DFT results

NbAs2 (space group C2/m) was studied in r2SCAN meta-GGA, where its Nb–neighbour distance averaged over the 11 closest atoms equals 2.867 angstrom.